First-principles data

rhombohedral Co2Sb3 (space group R-3c), neutral interstitial N atom, Co-rich environment, 30 atoms per supercell
functional: HSE06 hybrid DFT
remark: doubtful: it includes the strain energy of another functional's geometry
formation energy: 1.8 eV

tetragonal Ti4TaN4 (space group I4/m), neutral vacancy on the Ta sublattice, 36 atoms per supercell, pure elements as reference
functional: DFT (PBEsol)
formation energy: 2.2 eV

cubic Co3Si (space group Pm-3m), neutral vacancy on the Co sublattice, Co-rich environment, 32 atoms per supercell
functional: TM
remark: doubtful: it includes the strain energy of another functional's geometry
formation energy: 1.7 eV

tetragonal In2Al2PSb3 (space group P-4m2), neutral Al antisite on the P site, 32 atoms per supercell, pure elements as reference
functional: PBEsol+D3
remark: doubtful: it includes the strain energy of another functional's geometry
formation energy: 2.0 eV

tetragonal SrCaMnO4 (space group I4mm), neutral Ca antisite on the Mn site, 28 atoms per supercell, pure elements as reference
functional: optB88-vdW
remark: doubtful: it includes the strain energy of another functional's geometry
formation energy: 2.9 eV

rhombohedral KNa2AsI6 (space group R3), neutral K antisite on the Na site (site 2 of 2), 40 atoms per supercell, pure elements as reference
functional: HSE06 hybrid DFT
remark: doubtful: it includes the strain energy of another functional's geometry
formation energy: -0.3 eV

monoclinic LaAg6Al6 (space group C2/m), neutral Al antisite on the Ag site (site 1 of 3), 26 atoms per supercell, pure elements as reference
functional: DFT (PBEsol)
formation energy: 0.1 eV

SrTiF5 (space group C2/c), neutral Ti vacancy, 28-atom cell, from the pure elements
functional: r2SCAN meta-GGA
formation energy: 4.9 eV

NbWS4 (space group P1), neutral Nb vacancy, 36-atom cell, from the pure elements
functional: r2SCAN+D3(BJ)
formation energy: 7.3 eV

tetragonal HfRh2Cu (space group P4/mmm), neutral interstitial O atom, 32 atoms per supercell, pure elements as reference
functional: rMS-RPBEl
remark: doubtful: it includes the strain energy of another functional's geometry
formation energy: -0.1 eV

Pt2SSe (space group P-4m2), neutral Se vacancy, 32-atom cell, from the pure elements
functional: HSE06 hybrid DFT
remark: doubtful: it includes the strain energy of another functional's geometry
formation energy: 4.1 eV

triclinic Mg3YCu8 (space group P1), neutral Mg antisite on the Cu site (site 1 of 4), 36 atoms per supercell, pure elements as reference
functional: DFT (PBEsol)
formation energy: 0.7 eV